Calculated properties

surface dissociation step HCO* + * → CH* + O* on Al/Sc-terminated Al3Sc(111); optB88-vdW//rev-vdW-DF2 (remark: the same calculation in rev-vdW-DF2 missed its lab check); activation energy (Ea) relative to the adsorbed reactant state 0.17 eV
isolated system of one neutral antimony atom and one neutral osmium atom, lowest state found, head-on (180° c.m. scattering), c.m. energies; scalar-relativistic r²SCAN (remark: not checked against measurements; lacks spin-orbit coupling, which matters here); minimum approach distance at an energy of 1 eV 1.929 Å; minimum approach distance at an energy of 3 eV 1.864 Å; minimum approach distance at an energy of 10 eV 1.721 Å; minimum approach distance at an energy of 30 eV 1.525 Å; minimum approach distance at an energy of 100 eV 1.255 Å; minimum approach distance at an energy of 300 eV 1.003 Å
gaseous nitrosyl fluoride (FNO), F atom (bonded to N), free molecule; PBEsol ΔSCF on r²SCAN+rVV10 geometries; vacuum-referenced F 1s core-level binding energy calibrated against one experimental peak 691.97 eV; ΔBE(F 1s) vs. F bonded to H in HF(g) -2.34 eV
antipolar orthorhombic (Pbca) ZrO2 with La on 12.5% of the cation sites and compensating vacancies on 3.12% of the O sites, with the dopants filling adjacent cation planes in turn, normal to the polar phase's c axis, stress-free, Zr28La4O62 cell; PBEsol (remark: not checked against measurements; the antipolar phase is strongly distorted); total energy difference with respect to the monoclinic polymorph -28.5 meV per formula unit
gaseous ZnCl(iPr-amd), name: chloro(N,N'-diisopropylacetamidinato)zinc; ωB97M-V//ωB97X-D3(BJ); Zn 4s AO contribution to the excess-electron MO (optimized anion) 54 %; N 2p AO contribution to the excess-electron MO (optimized anion) 8 %; Cl 3p AO contribution to the excess-electron MO (optimized anion) 8 %; residual weight of the relaxed anion's extra-electron orbital after projecting out the occupied free-atom shells 24 %; r_rms of the extra electron's orbital in the relaxed anion 2.1 Å
gaseous RhClBr2⁻, quartet, anion of: dibromochlororhodium; r²SCAN-D4//ωB97X-D3(BJ) (remark: a ground state's spin is unsure); doublet–quartet electronic energy gap (ED − EQ) 0.10 eV
a Si dangling bond (backed by three Si) near the interface of Al2O3 on Si(001), 0.5 Å into the Si from interface 2, the lower (001) face of Si against Al2O3, total charge 0, reaction: Si• + HF → Si-F + H; LC-ωPBE (remark: one path at one site in one model; the released atom ends up bonded, not free; an end point may not be fully relaxed; more than one step, with one saddle converged; the path dips below its end; the products have a lower arrangement; not checked against measurements); ETS − EFS 0.91 eV
Al/V co-substituted HfO2 (monoclinic, P21/c) with cation fractions of 3.12% and 3.12%, respectively, no applied stress, one SQS realization with cell contents Hf30AlVO64; r²SCAN+rVV10; monoclinic angle β 99.0 deg; volume per cation 34.03 Å3
InGaZnO4 quenched into the amorphous state at 270 K ps⁻¹, O atom (neighbours Ga at 1.79 Å (which has 4 O), Ga at 1.88 Å (5 O), Zn at 2.01 Å (5 O)), quenched structure 4 without defects, reorganized into a lower-energy form, spectrum broadened by 1 eV, energy scale aligned using the measured ZnO peak; r²SCAN with a full core hole (remark: not checked against measurements; a learned potential made the glass); peak absorption cross section at the oxygen K edge (1st peak out of 2) 1.28 Mb; σ_peak (O K-edge, 2nd of 2 peaks) 0.63 Mb
1T-ZrS2 monolayer, free-standing, with one top-side S point vacancy and one Mo atom; rev-vdW-DF2 on r²SCAN+rVV10 geometries (remark: the same calculation in r2SCAN+rVV10 missed its lab check; the top is a crossing of two electronic states); transition-state energy for penetration relative to the free atom -2.39 eV; energy relative to an adatom on the pristine sheet at the transition state for passing through 2.22 eV
gas-phase dissociative electron attachment e⁻ + ScCp3 → ScCp2 + Cp⁻; r²SCAN-D4//ωB97X-D3(BJ) (remark: not checked against measurements); Eth (thermochemical, 0 K) 1.24 eV
Cl substituting for Cu at the (211) twin boundary in θ-CuAl2, substituting for Cu 1.4 Å from the boundary plane, one solute atom per 0.74 nm²; r2SCAN (remark: not checked against measurements; the solute relaxes over 1 Å off that site); segregation energy E_seg (zero: solute substituting in bulk CuAl2, negative: bound) -0.45 eV